First-principles data

At the r²SCAN on r²SCAN+rVV10 geometries level, a surface Al atom (bonded to 9 Al, and to Hf of the adsorbate; level with the adsorbate-free surface's top heavy atom; one of 3 alike) beside the adsorbed product of the step HfCl4 → HfCl3* + Cl* on clean (111) surface of aluminum (coverage 0.91 per nm²) (remark: the product may have lower forms) shows a Bader charge of Al (ground state) of -0.09 e and a Bader charge of Al (with the core hole, counting its charge) of -1.48 e.

At the transition-state theory on optB88-vdW//r²SCAN+rVV10 level, the reaction C2H5S* + H2 → C2H6S + H* at a full inhibitor layer of diethyl sulfide (bound by Et2S → C2H5S* + C2H5*; 2.6 per nm²) on bare Mo(110) (1.54 nm² cell, gas at 10 Pa) (remark: r2SCAN+rVV10 missed its lab check on layers' densities and losses; the loss may only thin the layer; the reference surface relaxed to a lower form; the saddle may be that of another motion) shows a log10 of the net rate per site in s⁻¹, ignoring competing reactions (150 °C) of -17.6, a log10 of the net rate per site in s⁻¹, ignoring competing reactions (250 °C) of -11.1, a log10 of the net rate per site in s⁻¹, ignoring competing reactions (350 °C) of -8.0 and a log10 of the net rate per site in s⁻¹, ignoring competing reactions (450 °C) of -6.0.

At the LAK + Boltzmann transport with a constant mean free path level, Chevrel phase Mo6CaS8 (r2SCAN structure) (remark: not checked against measurements) shows a transverse orbital magnetoresistance Δρ/ρ (averaged over three axes, with field times mean free path at 100 T nm) of 1.5 %, a transverse orbital magnetoresistance Δρ/ρ (averaged over three axes, with field times mean free path at 1000 T nm) of 46 %, a longitudinal orbital magnetoresistance Δρ/ρ (averaged over three axes, with field times mean free path at 100 T nm) of 0.80 % and a longitudinal orbital magnetoresistance Δρ/ρ (averaged over three axes, with field times mean free path at 1000 T nm) of 22 %.

According to PBEsol, a 4-atom Cu cluster on 4H-SiC(0001), with one H on each top Si atom (unreacted with the surface) (remark: the same calculation in r2SCAN+rVV10 missed its lab check; rests on an intact structure that is metastable against reacting with the surface; the heaped form may be barely stable, or a saddle) has an energy of the heaped or upright form less the flat-lying form of 0.31 eV.

According to r2SCAN, hydrogen in an interstitial position paired with fluorine substituting for oxygen in m-hafnium(IV) oxide (on the O site with 3 Hf neighbours at a mean 2.08 Å, net spin 0 μB at charge +2 and 1 μB at charge +1) (remark: one charge is never the lowest (negative U); the pair isn't bound at some charges; the host also self-traps holes; such energies were too low in their lab check) has a vertical emission energy if radiative (hole capture at charge +1) of 3.71 eV.

At the PBEsol on r²SCAN+rVV10 geometries level, a substrate-free Hf0.5Zr0.5O2 film 6 cation layers thick, cut parallel to the (001) plane of the monoclinic P21/c crystal (Hf and Zr in alternate planes, in-plane lattice relaxed, with areas as cut, bare) (remark: not checked against measurements; the film left that phase as it relaxed, and what it became depends on the search) shows an excess energy per surface area (mean of both faces, relative to the crystal) of 1.125 J/m², an energy relative to the bulk monoclinic (P21/c) phase of 311.4 meV per cation and a magnitude of the difference between its faces' vacuum levels of 0.00 eV.

According to PBEsol, antipolar orthorhombic (Pbca) HfO2 with Ti on 9.38% of the cation sites (stress-free, one quasi-random Hf29Ti3O64 cell) (remark: not checked against measurements) has a computed band gap (counting any defect levels) of 2.99 eV.

At the DD-RSH-CAM level, S on O's site in cubic Sc2O3 [Ia-3] (remark: a further charge may be stable) shows a highest stable charge of 6 e and a lowest stable charge of 0.00 e.